Computed values

PBEsol gives the point defect B_{C} (site 3 of 3) in Cu₂C₃S₃ (space group P1̄, No. 2) (1/12 substitution) a N(E) within ~0.4 eV of EF of 0.246 states/eV per atom. BEEF-vdW predicts that the point defect Hᵢ (q = 0) in Ir₂Rh₉Pt (space group P4/mmm, No. 123) (calculated in a cell of 48 atoms) (remark: doubtful: the result may have an error that comes from the set-up or the analysis) has a N(E) within ~0.4 eV of EF of 1.336 states/eV per atom. N12 predicts that the point defect Ga_{La} (q = 0) in LaCoGa₆ (space group P4/mmm, No. 123) (calculated in a cell of 32 atoms) has a N(E) within ~0.4 eV of EF of 0.482 states/eV per atom. HSE06 predicts that CaAu₂In (space group P6₃/mmc, No. 194) has a N(E) within ~0.4 eV of EF of 0.317 states/eV per atom. rVV10 predicts that the point defect Se_{Te} (4-fold site) in PdTe₄ (space group Pmna, No. 53) (1/32 substitution) has a N(E) within ~0.4 eV of EF of 0.549 states/eV per atom. r²SCAN+SOC gives HfZrAsP (space group P3̄m1, No. 164) a N(E) within ~0.4 eV of EF of 0.263 states/eV per atom. HSE06 gives the point defect Ga_{Sb} in Cu₃SbSe₄ (space group I4̄2m, No. 121) (1/4 substitution) a N(E) within ~0.4 eV of EF of 0.278 states/eV per atom. r²SCAN+D3(BJ)-ATM predicts that a sheet of Ti2ZrMoSe8 has a N(E) within ~0.4 eV of EF of 0.271 states/eV per atom, a DOS spin polarization near EF of 53.61 % and a largest single-site spin moment (m_max) of 1.640 μ_B.